crystal, symmetry, functional, result
Y3RuIn2, No. 65, DFT (r2SCAN), shortest Y–Ru distance 2.98 Å; shortest Y–In distance 3.09 Å
Na3Sc3VO8, No. 166, r²SCAN+U, shortest V–O distance 1.97 Å; shortest Sc–O distance 2.10 Å; shortest Na–O distance 2.41 Å